Computed values

ZrCuSn (Pnma), neutral Cu vacancy, Cu-rich by DFT (r2SCAN) -> unrelaxed formation energy 0.72 eV, change of net moment 0.0 μB
LiPmSmZn (P4mm), neutral Li vacancy, Li-rich by DFT (r2SCAN) -> unrelaxed formation energy 0.82 eV, change of net moment without 4f moments 0.4 μB
layered double perovskite Co2LaBaO6, neutral vacancy on the O sublattice (V_{O}), 1d position, fractional coordinates 0.5, 0.5, 0.5, O-rich chemical potential by r²SCAN+U -> unrelaxed formation energy 1.60 eV, change of net moment 0.0 μB
hexagonal Li2O2 (P63/mmc), neutral O vacancy, O-rich by DFT (r2SCAN) -> unrelaxed formation energy 1.52 eV, change of net moment 0.0 μB
orthorhombic intermetallic CaIrSn2 (#63), neutral vacancy on the Ir sublattice (V_{Ir}), Ir-rich limit by DFT (r2SCAN) -> unrelaxed formation energy 1.86 eV, change of net moment 0.0 μB
hexagonal bismuth indium oxide BiInO2 (#194), neutral vacancy on the O sublattice (V_{O}), O-rich limit by DFT (r2SCAN) -> unrelaxed formation energy 4.09 eV
Y3Ni7B2 (P63/mmc), neutral Ni vacancy, site 2a at 0 0 0, Ni-rich by DFT (r2SCAN) -> unrelaxed formation energy 2.09 eV, change of net moment 0.0 μB
tetragonal CuBaTeF (#129), neutral vacancy on the Te sublattice (V_{Te}), Te-rich limit by DFT (r2SCAN) -> unrelaxed formation energy 3.78 eV, change of net moment 0.0 μB
orthorhombic dicobalt germanide (Co2Ge) (#62), neutral vacancy on the Ge sublattice (V_{Ge}), Ge-rich limit by DFT (r2SCAN) (remark: ends as Co on Ge's site beside a vacancy of Co) -> unrelaxed formation energy 2.32 eV, change of net moment 4.7 μB
YTe3 (Cmcm), neutral Y vacancy, Y-rich by r²SCAN+rVV10 -> unrelaxed formation energy 6.34 eV
cubic Ni21Ge2B6 (#225), neutral vacancy on the Ge sublattice (V_{Ge}), Ge-rich limit by DFT (r2SCAN) -> unrelaxed formation energy 2.36 eV, change of net moment 1.1 μB
monoclinic intermetallic Cu6Sn5 (#15), neutral vacancy on the Cu sublattice (V_{Cu}), Wyckoff 4e, x = 0, y = 0.16, z = 0.25, copper-rich growth conditions by DFT (r2SCAN) -> unrelaxed formation energy 0.29 eV, change of net moment 0.0 μB
Hf5CuPb3 (P63/mcm), neutral Cu vacancy, Cu-rich by DFT (r2SCAN) -> unrelaxed formation energy 0.88 eV, change of net moment 0.0 μB
BaSrTi2O6 (I4mm), neutral Ba vacancy, Ba-rich by DFT (r2SCAN) -> unrelaxed formation energy 10.24 eV, change of net moment 0.0 μB
B19 TiAu (Pmma), neutral Ti vacancy, Ti-rich by DFT (r2SCAN) -> unrelaxed formation energy 2.15 eV, change of net moment 2.5 μB
orthorhombic iron tetraboride, neutral vacancy on the Fe sublattice (V_{Fe}), Fe-rich limit by DFT (r2SCAN) -> unrelaxed formation energy 2.27 eV
triclinic titanium tin oxide TiSn4O10 (#2), neutral vacancy on the O sublattice (V_{O}), Wyckoff 2i, x = 0.29, y = 0.42, z = 0.14, oxygen-rich growth by DFT (r2SCAN) -> unrelaxed formation energy 4.99 eV, change of net moment 0.0 μB
mu-Ni6Nb7, neutral vacancy on the Ni sublattice (V_{Ni}), Ni-rich limit by DFT (r2SCAN) -> unrelaxed formation energy 2.61 eV, change of net moment -2.3 μB
orthorhombic yttrium germanide Y2Ge5 (#59), neutral vacancy on the Y sublattice (V_{Y}), Y-rich growth, Wyckoff site 2b at x = 0.25, y = 0.75, z = 0.69 by DFT (r2SCAN) -> unrelaxed formation energy 4.51 eV
monoclinic ordered AgGaSe0.5S1.5 (#5), neutral vacancy on the Ga sublattice (V_{Ga}), Ga-rich limit by DFT (r2SCAN) -> unrelaxed formation energy 5.07 eV, change of net moment 1 μB
cubic tantalum zinc nitride Ta3Zn2N (#213), neutral vacancy on the Ta sublattice (V_{Ta}), Ta-rich limit by DFT (r2SCAN) -> unrelaxed formation energy 3.27 eV, change of net moment 0.0 μB
orthorhombic strontium nickel nitride SrNiN (#62), neutral vacancy on the Sr sublattice (V_{Sr}), 4c site (0.01, 0.25, 0.01), under Sr-rich conditions by DFT (r2SCAN) -> unrelaxed formation energy 3.82 eV, change of net moment -1.6 μB
D03 Co3Fe, neutral vacancy on the Co sublattice (V_{Co}), 8c site (0.25, 0.25, 0.25), under Co-rich conditions by DFT (r2SCAN) -> unrelaxed formation energy 1.97 eV, change of net moment -1.9 μB
orthorhombic intermetallic AuSn (#63), neutral vacancy on the Au sublattice (V_{Au}), Au-rich limit by DFT (r2SCAN) -> unrelaxed formation energy 0.77 eV